DFT-r2SCAN gives Ta2B (I4/mcm) (remark: the lattice has imaginary phonons at 295 K in one or more functionals) a lattice constant a of 5.786 Å and a lattice constant c of 4.864 Å. Experimentally, it has a = 5.78, c = 4.86 Å (CuAl2 type (C16)).

HSE06 ΔSCF on r2SCAN+rVV10 geometries predicts that a Cl atom (bonded to Si of the surface) of reacted SiHCl3 (split into Cl2FHSi (with F from the slab, with no bond to the surface) and Cl (on Si)) on Si(100)-(2×1):F with F–Si–Si–F dimers (coverage 0.85 per nm²) (remark: its lab check passed, but had no case like this; other products may be lower) has a core-level Cl 2p3/2 binding energy (from the vacuum level of the adsorbate-free surface, calibrated to one measured line) of 205.11 eV.